monoclinic HfO2 (space group P21/c), Cu on Hf's site, charge -2, 1 unpaired electron, Cu relaxed off the site by DFT-PBEsol => shortest Cu–O distance among the neighbors of Cu and of its initial site 1.89 angstrom, Cu–O stretching force constant for the nearest O among the neighbors of Cu and of its initial site 7.9 eV/Å², distance r(Cu–O) to the 2nd nearest of the O atoms adjacent to Cu or to its site before relaxation 1.92 angstrom, longitudinal force constant between Cu and the 2nd nearest of the O atoms neighboring it or its starting site 6.5 eV/Å², d(Cu–O) for the 3rd closest O neighboring Cu or its starting site 1.94 angstrom, longitudinal spring constant between copper and its 3rd nearest oxygen atom among the neighbors of its relaxed and initial positions 5.8 eV/Å²